Simulation summary

[r²SCAN] HfZr3O8 (space group C2/m, No. 12), at a pressure of 16 GPa (remark: doubtful): harmonic mean of the directional hole effective masses = 0.698 m_0